Simulation summary

LAK on r²SCAN geometries run on amorphous indium gallium zinc oxide with an atomic ratio of In:Ga:Zn = 1:3:6, Zn atom (bonded to 4 O; 3.83 Å from the defect) at an O vacancy holding one H (charge +1; as H on metal; the missing O was bonded to 2 Ga and 1 Zn; nearest metals Ga at 1.8 Å, Ga at 1.8 Å, Zn at 2.6 Å, Zn at 3.2 Å and Ga at 3.4 Å) (remark: such values missed their lab check; a learned potential made the glass) finished: QCC C_Q for Zn-67 = 12.2 MHz
HSE run on baddeleyite (ZrO2), fluorine–carbon complex (F_O–C_O), charge 0, spin 1/2, on the O site with 4 Zr at a mean 2.21 Å and the O site with 3 Zr at a mean 2.09 Å, about C1 symmetry, nucleus: Zr with 6 O at 2.08 to 2.26 Å and 1 C at 2.27 Å, 2.27 Å from the atom with the most spin (remark: this charge is never the stable one; the isotropic part is numerically unsure by about 3 MHz; the isotropic part lacks core polarization) finished: ⁹¹Zr hyperfine interaction tensor eigenvalue closest to zero = -33.3 MHz, A(⁹¹Zr) principal value (middle in magnitude) = -34.0 MHz, zirconium-91 principal hyperfine coupling (largest in magnitude) = -56.9 MHz
HSE06 on r²SCAN geometries run on amorphous Ga2O3, Ga atom (with a share of the trapped electrons; neighbours O at 1.88, 1.95 and 1.97 Å; nearest metal Ga at 2.42 Å; 1.38 Å from the defect) at an O vacancy with one H 2.1 Å away (charge -1; as H on metal; the missing O was bonded to 3 Ga; the metals nearest to the vacant site are Ga at 1.4 Å, Ga at 1.6 Å, Ga at 2.2 Å, Ga at 3.2 Å and Ga at 3.6 Å) (remark: such values missed their lab check; a learned potential made the glass; metals trap two of the electrons) finished: gallium-71 quadrupolar coupling C_Q = -19.1 MHz, η (EFG) = 0.79
PBEsol on HSE06 geometries run on 4H-SiC (P63mc), vanadium (V, which isn't a vacancy) on Si's site next to interstitial H, 4H polytype, charge -2, spin 1, on the quasi-cubic site of Si, about Cs symmetry, nucleus: H with 1 V at 1.70 Å and 3 Si at 1.86 to 1.87 Å, part of the defect, 1.7 Å from the atom with the most spin finished: ¹H isotropic hyperfine coupling constant = -15.9 MHz, ¹H anisotropic hyperfine constant b (A∥ = a + 2b) = 12.3 MHz, atomic spin population (Voronoi partitioning) = 0.063 electrons